First-principles data

Calculations on an O atom (bonded to 1 In, 2 Ga and 1 Zn at 1.90 to 2.19 Å) in amorphous InGaZnO4 with a low mass density of 5.53 g cm⁻³ (pristine structure from quench run 2) with r²SCAN with semicore states (remark: such values missed their lab check; a learned potential made the glass) yield a quadrupole coupling C_Q of ¹⁷O of 3.28 MHz.

Calculations on an O atom (bonded to 4 In; to 3 In without the defect; 2.95 Å from the defect) at interstitial H (charge -1; as a hydroxyl; nearest metals In at 2.4 Å, In at 2.6 Å, In at 2.6 Å, Ga at 2.7 Å and In at 3.0 Å) in amorphous In-Ga-Zn oxide (In:Ga:Zn = 5:1:3) with HSE06 on r²SCAN geometries (remark: such values missed their lab check; a learned potential made the glass; the structure isn't a minimum in HSE06; it may ionize in a larger cell; metals trap two of the electrons, and in HSE06 such forms are almost never as stable as charge +1) yield a quadrupole coupling C_Q of ¹⁷O of 3.27 MHz.

With DFT-r2SCAN, we obtain for an O atom (bonded to 3 Ga at 1.81 to 1.93 Å) in amorphous In-Ga-O with In:Ga = 1:2 (pristine structure from quench run 2) (remark: such values missed their lab check; a learned potential made the glass) a quadrupole coupling C_Q of ¹⁷O of 5.19 MHz and a field-gradient asymmetry η of 0.28.

Calculations on an O atom (bonded to 1 In and 2 Ga; 2.62 Å from the defect) at an O vacancy holding one H (charge -1; as H on metal; the missing O was bonded to 2 In and 1 Ga; nearest metals In at 1.4 Å, In at 1.8 Å, Ga at 2.3 Å, Zn at 3.4 Å and Zn at 3.4 Å) in non-crystalline In–Ga–Zn oxide with [In]:[Ga]:[Zn] = 1:3:2 with HSE06 on r²SCAN geometries (remark: such values missed their lab check; a learned potential made the glass; metals trap two of the electrons, and in HSE06 such forms are almost never as stable as charge +1) yield a quadrupole coupling C_Q of ¹⁷O of -6.43 MHz.

With DFT-r2SCAN, we obtain for an O atom (bonded to 4 In; 3.98 Å from the defect) at interstitial H (charge -1; as H on metal; nearest metals Ga at 1.7 Å, In at 1.8 Å, Zn at 2.7 Å, In at 3.2 Å and In at 3.3 Å) in non-crystalline In–Ga–Zn oxide with [In]:[Ga]:[Zn] = 3:1:1 (remark: such values missed their lab check; a learned potential made the glass; usually not the lowest form at this charge; the sign means little, as η is near 1) a quadrupole coupling C_Q of ¹⁷O of 1.87 MHz and a field-gradient asymmetry η of 0.93.

With HSE06 on r²SCAN geometries, we obtain for an O atom (bonded to 4 Zn at 1.93 to 2.11 Å) in non-crystalline In–Ga–Zn oxide with [In]:[Ga]:[Zn] = 1:1:2 (pristine structure from quench run 1) (remark: such values missed their lab check; a learned potential made the glass) a quadrupole coupling C_Q of ¹⁷O of 2.11 MHz.

With HSE06 on r²SCAN geometries, we obtain for an O atom (bonded to 3 Ga; 2.70 Å from the defect) at an O vacancy holding two H (charge 0; as two H on metals; the missing O was bonded to 1 In and 2 Ga; nearest metals Ga at 1.9 Å, Ga at 2.0 Å, In at 2.2 Å, In at 3.2 Å and Ga at 3.2 Å) in amorphous In-Ga-O with In:Ga = 1:1 (remark: such values missed their lab check; a learned potential made the glass) a quadrupole coupling C_Q of ¹⁷O of 6.12 MHz.

Calculations on an O atom (bonded to 3 In and 1 Zn at 2.02 to 2.23 Å) in non-crystalline In–Ga–Zn oxide with [In]:[Ga]:[Zn] = 2:1:2 (pristine structure from quench run 2) with HSE06 on r²SCAN geometries (remark: such values missed their lab check; a learned potential made the glass) yield a quadrupole coupling C_Q of ¹⁷O of -1.97 MHz.

Calculations on an O atom (bonded to 2 In and 1 Zn at 1.94 to 2.08 Å) in non-crystalline In–Ga–Zn oxide with [In]:[Ga]:[Zn] = 4:1:1 (pristine structure from quench run 2) with LAK on r²SCAN geometries (remark: such values missed their lab check; a learned potential made the glass) yield a quadrupole coupling C_Q of ¹⁷O of 4.66 MHz.

With r²SCAN with semicore states, we obtain for an O atom (bonded to 4 In at 2.08 to 2.23 Å) in non-crystalline In–Ga–Zn oxide with [In]:[Ga]:[Zn] = 10:1:1 (pristine structure from quench run 2) (remark: such values missed their lab check; a learned potential made the glass) a quadrupole coupling C_Q of ¹⁷O of 2.63 MHz.

Calculations on an O atom (bonded to 1 In and 3 Zn; 3.92 Å from the defect) at interstitial H (charge +1; as a hydroxyl; nearest metals Ga at 2.4 Å, Zn at 2.4 Å, Zn at 2.6 Å, Ga at 3.2 Å and Zn at 3.4 Å) in non-crystalline In–Ga–Zn oxide with [In]:[Ga]:[Zn] = 1:3:6 with LAK on r²SCAN geometries (remark: such values missed their lab check; a learned potential made the glass) yield a quadrupole coupling C_Q of ¹⁷O of 3.20 MHz.

Calculations on an O atom (bonded to 2 In and 2 Ga at 1.99 to 2.21 Å) in non-crystalline In–Ga–Zn oxide with [In]:[Ga]:[Zn] = 2:1:1 (pristine structure from quench run 4) with DFT-r2SCAN (remark: such values missed their lab check; a learned potential made the glass) yield a quadrupole coupling C_Q of ¹⁷O of -1.39 MHz and a field-gradient asymmetry η of 0.88.